crystal & symmetry & system & theory & remark & result \\
\hline
Ag$_2$CaTeSe$_4$ & Imma, #74 & - & PBEsol & - & DOS within ~0.4 eV of E$_F$ 0.422 states/eV per atom \\
Co$_6$FeGe & P$\bar{6}$m2, #187 & neutral interstitial hydrogen, 24-site supercell & TASK & - & DOS within ~0.4 eV of E$_F$ 0.853 states/eV per atom; spin polarisation near the Fermi level -73.16 %; net magnetic moment of the simulation cell (spin only) 39.4 μ_B; largest local magnetic moment (spin contribution) 2.984 μ_B \\
Nb$_2$ScB$_6$ & P$\bar{3}$1m, #162 & neutral missing scandium atom, 54-site supercell & OFR2 & - & DOS within ~0.4 eV of E$_F$ 0.196 states/eV per atom \\
alpha-FeMoO4 & C2/m & - & HSE06 & - & DOS within ~0.4 eV of E$_F$ 0.025 states/eV per atom; spin polarisation near the Fermi level -96.78 %; largest local magnetic moment (spin contribution) 3.534 μ_B \\
InAgNi$_2$ & P$\bar{3}$m1, #164 & magnesium atom occupying an indium lattice site (6-fold site), substituted fraction x = 1/9 & HSE06 & - & DOS within ~0.4 eV of E$_F$ 0.443 states/eV per atom \\
Ga$_2$Co$_3$Fe & P4/mmm, #123 & copper atom occupying an iron lattice site, substituted fraction x = 1/4 & r2SCAN & doubtful: the cells may be in different spin or electronic states, so their differences needn't come from the stated change & DOS within ~0.4 eV of E$_F$ 0.469 states/eV per atom; spin polarisation near the Fermi level -24.07 %; net magnetic moment of the simulation cell (spin only) 16.12 μ_B \\
fluorite PaO$_2$ & - & zirconium atom occupying a protactinium lattice site, substituted fraction x = 1/8 & HSE06 & - & DOS within ~0.4 eV of E$_F$ 0.418 states/eV per atom \\
Ag$_7$Ni & Fm$\bar{3}$m, #225 & - & PBEsol & doubtful & DOS within ~0.4 eV of E$_F$ 0.369 states/eV per atom \\
ZrNbSi2As2 & P4mm & - & r2SCAN & - & DOS within ~0.4 eV of E$_F$ 0.264 states/eV per atom \\
MnPt$_{3}$Si$_{4}$Y$_{2}$ & P-4m2 & neutral Pt vacancy (VPt) (4-fold site), 30 atoms per supercell & mBEEF & - & DOS within ~0.4 eV of E$_F$ 0.395 states/eV per atom; spin polarisation near the Fermi level -0.67 %; net magnetic moment of the simulation cell (spin only) 10.27 μ_B; largest local magnetic moment (spin contribution) 3.514 μ_B \\
Al$_4$PtRu & R$\bar{3}$m, #166 & neutral ruthenium on the aluminum site (10-fold site), 24-site supercell & r2SCAN & - & DOS within ~0.4 eV of E$_F$ 0.531 states/eV per atom \\
In$_4$AuAg & I422, #97 & - & WC & doubtful & DOS within ~0.4 eV of E$_F$ 0.342 states/eV per atom \\
MoSi2-type AlCr$_2$ & - & copper atom occupying a chromium lattice site, substituted fraction x = 1/18 & LDA & - & DOS within ~0.4 eV of E$_F$ 0.746 states/eV per atom \\
Zn$_3$AgBa$_4$ & Pmm2, #25 & neutral missing barium atom (next to 7 Zn), 32-site supercell & r2SCAN+SOC & - & DOS within ~0.4 eV of E$_F$ 0.910 states/eV per atom \\
Sn$_4$S$_3$SeTe$_4$ & Cm, #8 & neutral missing tin atom (site 3 of 3), 48-site supercell & LDA & - & DOS within ~0.4 eV of E$_F$ 0.380 states/eV per atom \\
Al$_2$PtHf$_2$ & P4/mbm, #127 & neutral hafnium on the platinum site, 40-site supercell & MVS & - & DOS within ~0.4 eV of E$_F$ 0.437 states/eV per atom \\
Pt$_2$VTa$_5$ & P$\bar{4}$m2, #115 & - & AM05 & - & DOS within ~0.4 eV of E$_F$ 1.044 states/eV per atom; spin polarisation near the Fermi level 2.43 %; largest local magnetic moment (spin contribution) 0.229 μ_B \\
AlMo$_4$W$_2$Ti & R$\bar{3}$m, #166 & neutral tungsten on the titanium site, 32-site supercell & r2SCAN+rVV10+SOC & - & DOS within ~0.4 eV of E$_F$ 0.712 states/eV per atom \\
InAl2C & P63/mmc & Zn substituting for In, 1 in 8 & WC & - & DOS within ~0.4 eV of E$_F$ 0.190 states/eV per atom \\
Ge$_8$Si$_5$C$_3$ & Cm, #8 & neutral missing silicon atom (site 5 of 5), 48-site supercell & vdW-DF-cx & - & DOS within ~0.4 eV of E$_F$ 0.208 states/eV per atom \\
Mn$_2$SrBaO$_5$ & P4/mmm, #123 & - & LDA & not the ground state & DOS within ~0.4 eV of E$_F$ 0.297 states/eV per atom; spin polarisation near the Fermi level 25.92 %; largest local magnetic moment (spin contribution) 3.394 μ_B \\
Cu2HgSnSeTe3 & Cm & As substituting for Se, 1 in 4 & HSEsol & - & DOS within ~0.4 eV of E$_F$ 0.201 states/eV per atom \\
Ag$_4$Mg$_7$Ca$_3$ & C2/m, #12 & neutral missing magnesium atom (site 3 of 4), 42-site supercell & r2SCAN & - & DOS within ~0.4 eV of E$_F$ 0.491 states/eV per atom \\
Hf$_4$Lu$_2$C$_3$N$_3$ & P2/m, #10 & - & r2SCAN & - & DOS within ~0.4 eV of E$_F$ 0.145 states/eV per atom \\